DFT results

amorphous Si3N4 surface with 4.3 NH2 nm⁻² and 4.3 NH nm⁻², reaction [C7H5O2]* + Hf(NMe2)4 → NMe2* + [C7H5O2]Hf(NMe2)3 (Hf(NMe2)4 = tetrakis(dimethylamido)hafnium) at a full inhibitor layer of benzoic acid (bound by PhCOOH + NH2* → C7H5O2* + NH3; 4.3 per nm²), less one molecule per cell,, 1.16 nm² surface unit cell, gas-phase pressure of 10 Pa
functional: transition-state theory on r²SCAN+rVV10
remark: not checked against measurements; from a constrained structure, not a true saddle; its edge-sharing tetrahedra may be unusually reactive; one patch of a glass that a learned potential made; the final products' energy is unknown; the slab has a lower form; with estimated vibrations
log10 of the net rate per site in s⁻¹, ignoring competing reactions (150 °C): -50.1
log10 of the net rate per site in s⁻¹, ignoring competing reactions (250 °C): -41.8
log10 of the net rate per site in s⁻¹, ignoring competing reactions (350 °C): -36.2

TiN(111):NH (one NH in each N site of the next layer to grow), reaction MoF6 → MoF5* + F*, 0.93 nm² surface unit cell, gas-phase pressure of 10 Pa
functional: transition-state theory on optB88-vdW//r²SCAN+rVV10
remark: r2SCAN+rVV10 missed its lab check on sticking probabilities; a structure isn't fully relaxed; crowded by its periodic images; the adsorbed molecule is an ion; the product can fall back, so it assumes a further step that takes 1 s
log10 of the net rate per site in s⁻¹, ignoring competing reactions (150 °C): -6.3
log10 of the net rate per site in s⁻¹, ignoring competing reactions (250 °C): -5.2
log10 of the net rate per site in s⁻¹, ignoring competing reactions (350 °C): -4.4
log10 of the net rate per site in s⁻¹, ignoring competing reactions (450 °C): -3.8